Simulation summary

β-Si3N4, N-site O paired with a vacant N site, charge -1, spin 1/2, on the N site with 3 Si at a mean 1.73 Å and the N site with 3 Si at a mean 1.74 Å, about Cs symmetry, nucleus: N with 3 Si at 1.72 to 1.78 Å, 3.28 Å from the atom with the most spin, mean of 2 alike / HSE / isotropic part of the nitrogen-14 hyperfine tensor: 7.15 MHz / b(¹⁴N) in A∥ = a + 2b: 1.06 MHz / ¹⁴N nuclear quadrupole coupling constant: -2.48 MHz / electric field gradient asymmetry parameter: 0.14 / spin-up minus spin-down electron count in the atom's Voronoi cell: 0.028 electrons / s-projected spin magnetization within the atom's PAW sphere: 0.002 electrons